Calculated properties

## LiLuMo2O8 [C2/m]
r2SCANh results
calculated band gap: 5.15 eV
expt.: LiLuMo2O8 (scheelite-type, I41/a): band gap 3.58 eV